Computed values

| Formula | Space group | Case | Method | Remark | Mean outward relaxation of the nearest neighbours around the defect [Å] | Maximum change in position of a host atom [Å] |
|---|---|---|---|---|---|---|
| Pd5Sn | Cmmm | neutral tin-on-palladium antisite (site 1 of 3), 36-atom cell | r²SCAN | - | 0.022 | 0.234 |
| Y5C | R-3m | neutral Y vacancy (site 3 of 3), 24-atom cell | r²SCAN | - | 0.013 | 0.065 |
| Ti6Ga2N | P4/mmm | neutral gallium-on-titanium antisite (14-fold site), 36-atom cell | r²SCAN | - | 0.016 | 0.123 |
| Pd2AuZn6 | P-62m | neutral palladium-on-zinc antisite (12-fold site), 27-atom cell | r²SCAN | - | -0.013 | 0.173 |
| La2HfZrO7 | Imma | neutral vacancy on the hafnium sublattice, 44-atom cell | r²SCAN | - | 0.195 | 0.328 |
| PdAgS4 | P2/c | neutral S-on-Pd antisite, 24-atom cell | r²SCAN | doubtful: the cell's symmetry or starting geometry may have kept it from a lower structure | 0.050 | 0.153 |
| BaYMnS4 | P2_1/m | neutral yttrium-on-manganese antisite, 28-atom cell | r²SCAN | - | 0.249 | 0.918 |
| Rb2KAu3Bi2 | R-3m | neutral vacancy on the gold sublattice, 32-atom cell | r²SCAN | doubtful: the cell, or its vacuum, may be too small for this result | 0.349 | 0.657 |
| ordered Cd0.6Zn0.4Se0.8Te0.2 | R3m | neutral vacancy on the zinc sublattice (next to 4 Se), 40-atom cell | r²SCAN | - | 0.022 | 0.146 |
| Cu3TeS3F | R3m | neutral vacancy on the sulfur sublattice, 32-atom cell | GGA-PBEsol | - | -0.112 | 0.733 |
| ScAl2Si | I-4m2 | neutral Sc vacancy, 36-atom cell | r²SCAN | - | -0.100 | 0.387 |
| ordered PbSn4Se2.5Te2.5 | P1 | neutral vacancy on the tellurium sublattice (site 3 of 5), 40-atom cell | r²SCAN | - | -0.288 | 1.082 |
| SnGe2STe2 | P3m1 | neutral vacancy on the sulfur sublattice, 24-atom cell | r²SCAN | - | -0.099 | 0.236 |
| Au5Ag | P4/mmm | neutral Ag vacancy, 24-atom cell | r²SCAN | - | -0.032 | 0.049 |
| TiMnCoGa | F-43m | neutral cobalt-on-titanium antisite, 32-atom cell | r²SCAN | doubtful | -0.069 | 0.163 |
| ordered Rb0.5K0.5CdAs | P4mm | neutral rubidium-on-potassium antisite, 24-atom cell | r²SCAN | - | 0.005 | 0.014 |
| Ba2Au4Zn3Ga | P-4m2 | neutral vacancy on the gold sublattice (site 1 of 3), 30-atom cell | r²SCAN | - | 0.030 | 0.106 |
| Y5SbBi4 | Immm | neutral Bi vacancy (site 1 of 2), 30-atom cell | r²SCAN | - | 0.026 | 0.034 |
| HgZn5Se2Te4 | P3 | neutral vacancy on the zinc sublattice (next to 1 Se and 3 Te), 36-atom cell | r²SCAN | - | -0.187 | 0.242 |
| ordered Sn0.75Ge0.25S0.5Se1.5 | P3m1 | neutral germanium-on-sulfur antisite (site 1 of 2), 36-atom cell | r2SCAN+D3(BJ) | - | -0.071 | 0.369 |
| ordered Ge0.0625Si0.9375 | R3 | neutral vacancy on the silicon sublattice (site 1 of 7), 32-atom cell | r²SCAN | - | -0.376 | 1.111 |
| Y3Fe2Co6Ni | C2/m | neutral vacancy on the iron sublattice, 36-atom cell | r²SCAN | - | -0.087 | 0.217 |
| Li5HF4 | R-3m | neutral Li vacancy (site 2 of 3), 40-atom cell | r²SCAN | - | 0.105 | 0.161 |
| RuNi3Si4 | R3 | neutral vacancy on the silicon sublattice (next to 6 Ni, 1 Ru and 6 Si), 32-atom cell | r²SCAN | - | -0.009 | 0.110 |